Ti2CrN3 (space group P-3m1) | GGA-PBEsol | net magnetic moment 0.36 μB/atom
Sc2Fe17C3 (space group R-3m), +1.2% uniaxial strain along [0001] | GGA-PBEsol | net magnetic moment 1.33 μB/atom
Pr2TiAlO6 (space group R-3) | GGA-PBE | net magnetic moment 0.50 μB/atom
Cr2Ti3N5 (space group C2/m) | GGA-PBE | net magnetic moment 0.41 μB/atom
ZnMnC2O6 (space group R-3) | GGA-PBEsol | net magnetic moment 0.50 μB/atom
MnAs2O6 (space group P-31m) | PBE0 | net magnetic moment 0.56 μB/atom
ZnCu3NiCo3 (space group P-6m2), P = 4 GPa | GGA-PBEsol | net magnetic moment 0.62 μB/atom
CoW (space group R-3m) | GGA-PBE | net magnetic moment 0.23 μB/atom
Mn6ScGe6 (space group P6/mmm) | LDA | net magnetic moment 0.77 μB/atom
Ti2NbIr2Ni (space group Pmma) | GGA-PBE | net magnetic moment 0.00 μB/atom
H2CoO2 (space group P-3m1) | optB88-vdW | net magnetic moment 0.60 μB/atom
delafossite silver chromite | r²SCAN | net magnetic moment 0.75 μB/atom